{"formula": "amorphous phase of Ta2O5", "case": "reaction Ta-O + HF → Ta-F + H-O of one molecule with one Ta-O bond, at a typical Ta–O–Ta linkage of 145°, breaking bond 1.84 Å, target Ta bonded to 6 O, leaving O to 2 Ta", "xc": "r2SCAN on r2SCAN+rVV10 geometries", "remark": "barely checked against measurements; a learned potential made the glass; other bonds change too; probably about 0.2 eV too low, to judge by coupled cluster on molecules; the search is unsure in glasses with a metal; the attacked bond doesn't fully break; a higher saddle may lie on the way", "saddle-point energy (isolated molecule + pristine glass taken as zero) [eV]": 1.52, "activation energy Ea from the lowest-energy pre-reaction state at the bond [eV]": 1.46}
{"formula": "bare TiN(100) slab", "case": "reaction [C2H5O]* + Mo(NtBu)2(NMe2)2 → NMe2* + [C2H5O]Mo(NtBu)2(NMe2) (Mo(NtBu)2(NMe2)2 = bis(tert-butylimido)bis(dimethylamido)molybdenum) at a full inhibitor layer of ethanol (bound by EtOH → C2H5O* + ½ H2; 6.7 per nm²), cell footprint 1.78 nm²", "xc": "r2SCAN+rVV10", "remark": "not checked against measurements; from a constrained structure, not a true saddle", "apparent barrier (transition state vs. separated reactants) [eV]": 4.00, "surface reaction barrier starting from the adsorbed state [eV]": 4.65}
{"formula": "hydroxylated monoclinic ZrO2(-111) with 4.5 bridging OH nm⁻²", "case": "reaction O-H* + Ru(tmm)(CO)3 → O-Ru(CO)3(tmm·H)* (Ru(tmm)(CO)3 = tricarbonyl(trimethylenemethane)ruthenium) at a full inhibitor layer of aniline (bound by aniline + OH* → C6H6N* + H2O; 2.3 per nm²), less one molecule per cell,, cell footprint 1.33 nm²", "xc": "optB88-vdW//r2SCAN+rVV10", "remark": "not checked against measurements; other bonds change too", "apparent barrier (transition state vs. separated reactants) [eV]": 0.13, "surface reaction barrier starting from the adsorbed state [eV]": 1.24, "ETS(inhibited) − ETS(uninhibited), each at its best site [eV]": 0.01, "ΔE, separated reactants → adsorbed products [eV]": -0.32}
{"formula": "amorphous phase of La2Si2O7", "case": "reaction La-O + H2O → La-OH + H-O of one molecule with one La-O bond, site: one bond selected for low TS energy, length: 2.75 Å, attacked La neighbours: 8 O, leaving O neighbours: 1 Si + 2 La, angles to the bond at O: 92°, 98°", "xc": "PBE0-D3(BJ) on r2SCAN+rVV10 geometries", "remark": "barely checked against measurements; a learned potential made the glass; other bonds change too; probably about 0.2 eV too low, to judge by coupled cluster on molecules; the search is unsure in glasses with a metal; the attacked bond doesn't fully break; the product is barely a minimum", "saddle-point energy (isolated molecule + pristine glass taken as zero) [eV]": -0.61, "activation energy Ea from the lowest-energy pre-reaction state at the bond [eV]": 0.18}
{"formula": "fluorinated silicate glass (SiOF) containing 7 at.% F (Si36F8O68 cell)", "case": "reaction Si-F + HF → Si-F + HF of one molecule with one Si-F bond, single representative site, d(Si–F) = 1.59 Å, attacked Si coordination: 1 F + 3 O, leaving F coordination: 1 Si", "xc": "r2SCAN on r2SCAN+rVV10 geometries", "remark": "barely checked against measurements; the glass is a bond-switching model; probably about 0.2 eV too low, to judge by coupled cluster on molecules", "saddle-point energy (isolated molecule + pristine glass taken as zero) [eV]": 1.27, "activation energy Ea from the lowest-energy pre-reaction state at the bond [eV]": 1.64}
{"formula": "clean Si(001)-(2×1) surface", "case": "reaction H2O(g) → OH* + H* (dissociative adsorption; OH goes to the Si atom and H to the Ge atom) at neighbouring atoms of two dimers in one row (bare Si and bare Ge), cell cross-section 2.36 nm² parallel to the surface", "xc": "HSE06-D3(BJ)//r2SCAN+rVV10", "remark": "r2SCAN+rVV10 missed its lab check on barriers; the path was followed in a higher electronic state", "apparent activation energy (TS relative to the separated reactants) [eV]": -0.25, "energy barrier of the reverse step [eV]": 1.69}
{"formula": "clean W(110) surface", "case": "reaction Mo(NtBu)2(NMe2)2 → Mo(NtBu)(NMe2)2* + NtBu* (Mo(NtBu)2(NMe2)2 = bis(tert-butylimido)bis(dimethylamido)molybdenum) at a full inhibitor layer of butanethiol (bound by BuSH → C4H9* + S* + ½ H2; 2.7 per nm²), cell footprint 1.48 nm²", "xc": "optB88-vdW//r2SCAN+rVV10", "remark": "not checked against measurements; from a constrained structure, not a true saddle; the inhibitors move aside, over an unknown barrier", "apparent barrier (transition state vs. separated reactants) [eV]": 1.07, "surface reaction barrier starting from the adsorbed state [eV]": 2.19, "ETS(inhibited) − ETS(uninhibited), each at its best site [eV]": 5.56}
{"formula": "clean Cu(111) surface", "case": "reaction [C4H9N]H* + RuO4 → [C4H9N]ORuO2(OH)* at a full inhibitor layer of butylamine (bound by BuNH2 → C4H10N* + ½ H2; 6.1 per nm²), cell footprint 1.48 nm²", "xc": "optB88-vdW//r2SCAN+rVV10", "remark": "not checked against measurements; an unconfirmed saddle", "apparent barrier (transition state vs. separated reactants) [eV]": 0.46}
{"formula": "amorphous Al2O3 with 7.2 OH per nm²", "case": "reaction Ru(C6H6)(chd) → Ru(C6H6)* + chd (with further changes of bonds; Ru(C6H6)(chd) = (benzene)(1,3-cyclohexadiene)ruthenium), 1.11 nm² cell", "xc": "ωB97M-V//r2SCAN+rVV10", "remark": "r2SCAN+rVV10 missed its lab check on barriers; a lower path may exist; crowded by its periodic images; one patch of a glass that a learned potential made; other bonds change too; the slab has a lower form", "apparent barrier (transition state vs. separated reactants) [eV]": 1.35}
{"formula": "bare Pt(111)", "case": "reaction [C4H9S]* + MoO2Cl2 → Cl* + [C4H9S]MoO2Cl at a full inhibitor layer of butanethiol (bound by BuSH → C4H9S* + ½ H2; 5.4 per nm²), 1.67 nm² cell", "xc": "rev-vdW-DF2//r2SCAN+rVV10", "remark": "not checked against measurements; from a constrained structure, not a true saddle; the top may be a constrained point on the way into the layer", "apparent barrier (transition state vs. separated reactants) [eV]": 1.51}
{"formula": "clean Co(0001) surface", "case": "reaction Ru(tmm)(CO)3 → Ru(tmm)(CO)2* + CO* (Ru(tmm)(CO)3 = tricarbonyl(trimethylenemethane)ruthenium), cell footprint 0.84 nm²", "xc": "RPBE//r2SCAN+rVV10", "remark": "r2SCAN+rVV10 missed its lab check on barriers", "apparent barrier (transition state vs. separated reactants) [eV]": 0.15}
{"formula": "clean Mo(110) surface", "case": "reaction MoO2Cl2 → MoOCl2* + O* at a full inhibitor layer of trichloro(propyl)silane (bound by Si(nPr)Cl3 → SiC3H7* + 3 Cl*; 2.0 per nm²), cell footprint 1.54 nm²", "xc": "r2SCAN+rVV10", "remark": "not checked against measurements; the inhibitors move aside, over an unknown barrier", "apparent barrier (transition state vs. separated reactants) [eV]": -1.46, "ETS(inhibited) − ETS(uninhibited), each at its best site [eV]": 3.70, "ΔE, separated reactants → adsorbed products [eV]": -1.65}
{"formula": "amorphous SiO2 with 4.1 OH per nm²", "case": "reaction Ru(acac)2(CO)2 → Ru(acac)2(CO)* + CO (Ru(acac)2(CO)2 = bis(acetylacetonato)dicarbonylruthenium) at a full inhibitor layer of bis(dimethylamino)dimethylsilane (bound by SiMe2(NMe2)2 + H* → SiC4H12N* + C2H7N; 2.1 per nm²), less one molecule per cell,, 1.45 nm² cell", "xc": "optB88-vdW//r2SCAN+rVV10", "remark": "not checked against measurements; an unconfirmed saddle; one patch of a glass that a learned potential made; the reference layer relaxed to a lower form; the slab has a lower form", "apparent barrier (transition state vs. separated reactants) [eV]": 0.92, "surface reaction barrier starting from the adsorbed state [eV]": 2.46, "ETS(inhibited) − ETS(uninhibited), each at its best site [eV]": 0.46}
{"formula": "amorphous SiCN:H dielectric whose H atomic fraction is 39% (represented by Si36N22C28H54)", "case": "reaction Si-CH3 + H2 → Si-H + CH4 of one molecule with one Si-CH3 bond, a single typical 1.87 Å bond between the attacked Si (bound to 2 N, 2 C) and the leaving C (bound to 3 H, 1 Si, angles to the bond 107°, 111°, 115°)", "xc": "r2SCAN on r2SCAN+rVV10 geometries", "remark": "barely checked against measurements; the glass is a bond-switching model; other bonds change too; probably about 0.2 eV too low, to judge by coupled cluster on molecules", "saddle-point energy (isolated molecule + pristine glass taken as zero) [eV]": 2.90, "activation energy Ea from the lowest-energy pre-reaction state at the bond [eV]": 2.90}
{"formula": "B/P co-doped amorphous silica (3 B and 2 P per 14 Si, Si28B6P4O75 supercell)", "case": "reaction B-O + HCl → B-Cl + H-O of one molecule with one B-O bond, single representative site, bond length 1.35 Å, bond angle 142° at the leaving O, nearest neighbors 3 O for the attacked B and 1 B and 1 Si for the leaving O", "xc": "r2SCAN on r2SCAN+rVV10 geometries", "remark": "barely checked against measurements; the glass is a bond-switching model; probably about 0.2 eV too low, to judge by coupled cluster on molecules; the highest of 2 saddles", "saddle-point energy (isolated molecule + pristine glass taken as zero) [eV]": 1.69, "activation energy Ea from the lowest-energy pre-reaction state at the bond [eV]": 1.59}
{"formula": "amorphous phase of TiO2", "case": "reaction Ti-O + H2O → Ti-OH + H-O of one molecule with one Ti-O bond, min. found across such bonds", "xc": "PBE0-D3(BJ) on r2SCAN+rVV10 geometries", "remark": "barely checked against measurements; a learned potential made the glass; probably about 0.2 eV too low, to judge by coupled cluster on molecules; the search is unsure in glasses with a metal; the attacked bond doesn't fully break", "saddle-point energy (isolated molecule + pristine glass taken as zero) [eV]": -0.33}